tetragonal PtS, at 300 K
functional: r²SCAN
median mean free path of heat-carrying phonons: 190 nm
median group velocity of heat-carrying phonons: 2.5 km/s
median lifetime of heat-carrying phonons: 71 ps

Sr4Te3Se [P2/c], at 600 K
functional: r²SCAN+rVV10
median mean free path of heat-carrying phonons: 16 nm
median group velocity of heat-carrying phonons: 1.8 km/s
median lifetime of heat-carrying phonons: 8.0 ps

MgZn2WN4 [I-42m], at 300 K
functional: r²SCAN
median mean free path of heat-carrying phonons: 230 nm
median group velocity of heat-carrying phonons: 3.3 km/s
median lifetime of heat-carrying phonons: 65 ps

Cs4Pa3O10 [I4/mmm], at 600 K
functional: r²SCAN
median mean free path of heat-carrying phonons: 5.3 nm
median group velocity of heat-carrying phonons: 2.3 km/s
median lifetime of heat-carrying phonons: 3.0 ps

ZnMn2O4 [I41/amd], at 600 K
functional: r²SCAN+U
median mean free path of heat-carrying phonons: 50 nm
median group velocity of heat-carrying phonons: 3.3 km/s
median lifetime of heat-carrying phonons: 11 ps

MgCo2O4 [Fd-3m], at 600 K
functional: r²SCAN+U
median mean free path of heat-carrying phonons: 63 nm
median group velocity of heat-carrying phonons: 4.5 km/s
median lifetime of heat-carrying phonons: 14 ps

B19 WIr [Pmma], at 600 K
functional: r²SCAN
median mean free path of heat-carrying phonons: 24 nm
median group velocity of heat-carrying phonons: 1.7 km/s
median lifetime of heat-carrying phonons: 14 ps

CuAlCr4Te8 [F-43m], at 600 K
functional: r²SCAN+rVV10
median mean free path of heat-carrying phonons: 64 nm
median group velocity of heat-carrying phonons: 2.0 km/s
median lifetime of heat-carrying phonons: 27 ps

ZnFe2F6 [P4_2/mnm], at 300 K
functional: r²SCAN+U
median mean free path of heat-carrying phonons: 17 nm
median group velocity of heat-carrying phonons: 2.7 km/s
median lifetime of heat-carrying phonons: 5.3 ps

AgCoCr4Se8 [F-43m], at 300 K
functional: r²SCAN
median mean free path of heat-carrying phonons: 120 nm
median group velocity of heat-carrying phonons: 2.1 km/s
median lifetime of heat-carrying phonons: 42 ps

TiVO4 [Pmn2_1], at 300 K
functional: r²SCAN+U
median mean free path of heat-carrying phonons: 33 nm
median group velocity of heat-carrying phonons: 3.9 km/s
median lifetime of heat-carrying phonons: 7.4 ps

CaFeO2 [P-421m], at 600 K
functional: r²SCAN+U
median mean free path of heat-carrying phonons: 11 nm
median group velocity of heat-carrying phonons: 3.4 km/s
median lifetime of heat-carrying phonons: 2.8 ps

LiMnVF6 [P321], at 300 K
functional: r²SCAN+U
median mean free path of heat-carrying phonons: 21 nm
median group velocity of heat-carrying phonons: 3.0 km/s
median lifetime of heat-carrying phonons: 6.1 ps

NiMnTeO6 [P4_2nm], at 300 K
functional: r²SCAN+U
median mean free path of heat-carrying phonons: 94 nm
median group velocity of heat-carrying phonons: 4.0 km/s
median lifetime of heat-carrying phonons: 21 ps

ScWO4 [Cmmm], at 600 K
functional: r²SCAN+U
median mean free path of heat-carrying phonons: 14 nm
median group velocity of heat-carrying phonons: 3.5 km/s
median lifetime of heat-carrying phonons: 3.8 ps

Sr2CaAl2P4 [C2/m], at 300 K
functional: r²SCAN
median mean free path of heat-carrying phonons: 20 nm
median group velocity of heat-carrying phonons: 2.8 km/s
median lifetime of heat-carrying phonons: 7.3 ps